According to r2SCAN+U, AlF7Mn (space group C2, monoclinic) has a relative mass loss Δm/m0 for the first F2 release step of 8.8 %. At the DFT-r2SCAN level, F6KMn (space group R-3, rhombohedral) shows a relative mass loss Δm/m0 for the first F2 release step of 9.1 %. According to DFT-r2SCAN, Al3F17Sn2 (space group C2/c, monoclinic) has a relative mass loss Δm/m0 for the first F2 release step of 5.9 %.